DFT results

Calculations on interstitial H near the interface of SiO2 on Si0.75Ge0.25(110) strained to Si (0.6 Å into the Si0.75Ge0.25 from interface 2, bonded to 1 O at charge +1, bonded to 1 Si at charge -1) with HSE06 hybrid DFT (remark: one site in one model; a metastable level; this method missed its lab check; includes rebonding) yield a Franck–Condon (vertical) charge transition level, 0 → -1, above the Si0.75Ge0.25 valence band edge of 0.90 eV, an E_relax after vertical transition (0 → -1) of 0.60 eV, a Franck–Condon (vertical) charge transition level, -1 → 0, above the Si0.75Ge0.25 valence band edge of -0.12 eV, an E_relax after vertical transition (-1 → 0) of 0.42 eV and a ΔQ (0/-1) of 3.0 amu^½ Å.

With HSE06 hybrid DFT, we obtain for V_Si near the fully strained Si0.75Ge0.25/Si(001) heterointerface (d = 2.0 Å into Si from interface 1, 4 bonded Si neighbours) (remark: one site in one model; one charge is only metastable; a nearby site is lower; a lower state of another sort isn't counted; this method missed its lab check) a Franck–Condon (vertical) charge transition level, +1 → 0, above the Si0.75Ge0.25 valence band edge of 0.04 eV, an E_relax after vertical transition (+1 → 0) of 0.15 eV and a ΔQ (+1/0) of 5.7 amu^½ Å.

Calculations on an O vacancy close to the interface of a HfO2/SiO2 gate stack on Si0.75Ge0.25(001) biaxially strained to match Si (2.2 Å into the amorphous SiO2 from interface 1, the upper (001) face of Si0.75Ge0.25 against SiO2, at a site bonded to 2 Si) with HSE06 hybrid DFT (remark: one site in one model; one charge is only metastable; not converged with the cell's size; this method missed its lab check; includes rebonding) yield a Franck–Condon (vertical) charge transition level, +2 → +1, above the Si0.75Ge0.25 valence band edge of 1.18 eV, an E_relax after vertical transition (+2 → +1) of 2.38 eV and a ΔQ (+2/+1) of 20.0 amu^½ Å.